InGaZnO4 (R3m) with Ti on 6.25% of the Zn sites (7.7×10²⁰ cm⁻³), crystal with Ga and Zn in separate layers, periodic array of neutral dopants, at the undoped r2SCAN lattice, no spin-orbit coupling | r2SCAN (remark: not checked against measurements) | mean energy of the lowest Ti d level in the conduction band (above the valence band edge): 3.50 eV | bottom of the lowest Ti d level in the conduction band (above the valence band edge): 3.41 eV | top of the lowest Ti d level in the conduction band (above the valence band edge): 3.54 eV | filling of the lowest Ti d level in the conduction band: 0.0 % | share on Ti of the lowest Ti d level in the conduction band: 69 %
Ti-doped SnO2 (P42/mnm, 2.08% of Sn sites substituted, 5.7×10²⁰ cm⁻³), periodically doped with neutral impurities, r2SCAN cell parameters from before doping, excluding SOC | LAK on r2SCAN geometries (remark: not checked against measurements) | mean energy of the lowest Ti d level in the conduction band (above the valence band edge): 3.12 eV | bottom of the lowest Ti d level in the conduction band (above the valence band edge): 3.09 eV | top of the lowest Ti d level in the conduction band (above the valence band edge): 3.13 eV | filling of the lowest Ti d level in the conduction band: 0.0 % | share on Ti of the lowest Ti d level in the conduction band: 83 %
SnO2 (P42/mnm) with Ti on 4.17% of the Sn sites (1.1×10²¹ cm⁻³), periodic array of neutral dopants, at the undoped r2SCAN lattice, no spin-orbit coupling | HSE06 on r2SCAN geometries (remark: not checked against measurements) | mean energy of the lowest Ti d level in the conduction band (above the valence band edge): 4.27 eV | bottom of the lowest Ti d level in the conduction band (above the valence band edge): 4.23 eV | top of the lowest Ti d level in the conduction band (above the valence band edge): 4.30 eV | filling of the lowest Ti d level in the conduction band: 0.0 % | share on Ti of the lowest Ti d level in the conduction band: 74 %
InGaZnO4 (R3m) doped with titanium to 7.7×10²⁰ atoms/cm³ (6.25% of the indium sites), Ga and Zn ordered into separate layers, periodic impurities in the neutral charge state, lattice vectors from r2SCAN before doping, SOC off | r2SCAN (remark: not checked against measurements) | mean energy of the lowest Ti d level in the conduction band (above the valence band edge): 2.77 eV | bottom of the lowest Ti d level in the conduction band (above the valence band edge): 2.76 eV | top of the lowest Ti d level in the conduction band (above the valence band edge): 2.78 eV | filling of the lowest Ti d level in the conduction band: 0.0 % | share on Ti of the lowest Ti d level in the conduction band: 81 %